First-principles data

MgGaAlSe2STe (P1, #1) by DFT-LDA (remark: doubtful: it includes the strain energy of another functional's geometry) -> energy of mixing from MgGaAlSe3Te and MgGaAlS3Te in the P1 structure 1.424 meV/atom